Simulation summary

When BAsO3 (P21/c) is calculated with r²SCAN and r²SCAN+rVV10, the ε_∞ is 3.17, the ε_ionic is 2.70, the refractive index is 1.78, the double refraction is 0.092, the reflectivity below the band gap is 0.079 and the electronic polarisability is 6.26 Å³ per formula unit.